First-principles data

crystal & symmetry & case & functional & remark & result \\
\hline
Ta$_{2}$WMoSe$_{8}$ & P1 & neutral W antisite on the Se site ($\mathrm{W_{Se}}$) (site 5 of 8), 24-atom cell, from the pure elements & HSE06 & doubtful: it includes the strain energy of another functional's geometry & formation energy E$_{f}$ 4.64 eV \\
GaGeSb & P$\bar{3}$m1 & neutral Sb antisite on the Ge site ($\mathrm{Sb_{Ge}}$), 24-atom cell & rVV10 & - & DOS within ~0.4 eV of E$_{F}$ 0.175 states/eV per atom \\
Ti7C3N4 & R-3m & B substituting for N (site 2 of 2), 8.33% B & r²SCAN & - & DOS within ~0.4 eV of E$_{F}$ 0.297 states/eV per atom \\
Au$_{2}$GeSb & R$\bar{3}$m & neutral Ge antisite on the Sb site ($\mathrm{Ge_{Sb}}$), 28-atom cell & HISS & - & DOS within ~0.4 eV of E$_{F}$ 0.382 states/eV per atom \\
Pt$_{4}$Se$_{3}$SO$_{16}$ & Imm2 & - & SevenNet-0 (machine-learned potential) & doubtful: it relaxed to a cell whose proportions differ from the given one's by over 8% & V/N 13.4 Å^3/atom \\
IrZn$_{2}$Ge (0001) & P6$_{3}$/mmc & 4.1 Å film & r²SCAN & - & ⟨d$_{NN}$⟩ 2.476 Å; distance between the top and bottom atomic planes of the slab 2.553 Å; minimum distance between any two atoms 2.399 Å \\
AuIn (10$\bar{1}$0) & P6$_{3}$/mmc & 7.4 Å film & HISS+SOC & doubtful & DOS within ~0.2 eV of E$_{F}$ 0.354 states/eV per atom \\
HfV$_{3}$C$_{4}$ (11$\bar{2}$0) & R$\bar{3}$m & 4.5 Å film & BLYP & doubtful: it includes the strain energy of another functional's geometry & surface energy 2.63 J m⁻² \\
NiAuSn$_{2}$ (100) & Pmmn & 5.8 Å film & LDA & - & E$_{vac}$ − E$_{F}$ 4.61 eV \\
Sc$_{3}$RhGaAl$_{2}$Sn$_{2}$ & Amm2 & - & rev-vdW-DF2 & - & DOS within ~0.4 eV of E$_{F}$ 0.389 states/eV per atom \\
L12 CrPt3 & Pm-3m & (311) surface, 5.8 Å film & r²SCAN & doubtful: it includes the strain energy of another functional's geometry & surface energy 2.14 J m⁻² \\
Ga2SSeTe(010) & Cc, #9 & 10.3 Å thick layer & r2SCAN-L & - & E$_{vac}$ − E$_{CBM}$ 4.24 eV \\
Cs$_{2}$Cd$_{2}$SPo$_{2}$ (010) & C2/m & 7.1 Å film & BLYP & - & E$_{vac}$ − E$_{CBM}$ 2.31 eV \\
Y$_{3}$Ag$_{3}$Al$_{8}$ & C2/m & Zn replacing Al ($\mathrm{Zn_{Al}}$) (5-fold site), 1 in 16 & optB88-vdW & doubtful: it includes the strain energy of another functional's geometry & substitutional energy -0.07 eV \\
Ta2NbIn2Se6 & C2 & Hf substituting for Ta, 1 in 6 & r²SCAN & doubtful: the cells may differ in a second way, such as a distortion that only some of them made, so their differences needn't come from the stated change & substitutional energy -1.05 eV \\
Pd$_{3}$Ni & C2/m & - & r²SCAN & - & DOS within ~0.4 eV of E$_{F}$ 1.037 states/eV per atom; spin polarisation in the vicinity of the Fermi level -47.65 %; largest local magnetic moment (spin contribution) 1.160 μ_B \\
PbS (lead(II) sulfide) & P6$_{3}$/mmc & (11$\bar{2}$0) surface plane, 8.1 Å film & LDA & - & surface energy 0.53 J m⁻² \\
C$_{2}$N$_{2}$H$_{5}$Cl & Cmc2$_{1}$ & - & HSE06+D3 & - & computed band gap 6.62 eV \\
Hf2ZrC2N & P3m1 & - & r2SCAN+SOC & - & DOS within ~0.4 eV of E$_{F}$ 0.155 states/eV per atom \\
Ta3NbV & C2/m & - & PET-OMat-S (machine-learned potential) & - & enthalpy of formation 0.04 eV per atom \\
Rb$_{2}$Cu$_{2}$ZrS$_{4}$ (010) & C2/m & 7.6 Å film & MVS & - & valence band maximum below the vacuum level 4.28 eV \\
In$_{2}$Po$_{5}$ & C2/m & - & rVV10 & - & V/N 38.3 Å^3/atom \\
Rb$_{2}$CdO$_{2}$ (001) & Pbcn & 9.4 Å film & HSE06 & - & computed band gap 2.43 eV \\
FeCo3Al4 & P4/mmm & Pd substituting for Co (site 2 of 2), 1 in 12 & mBEEF & doubtful: it includes the strain energy of another functional's geometry & substitutional energy -0.63 eV \\